compound  functional  D(E) averaged from about 0.2 eV below to about 0.2 eV above EF [states/eV per atom]  average band velocity magnitude at EF [10⁵ m/s]  orientationally averaged unscreened plasma frequency [eV]  ρ0λ averaged over transport directions [10⁻¹⁶ Ω m²]
L12 LuPt₃  DFT (r2SCAN)  0.649  4.169  5.013  10.06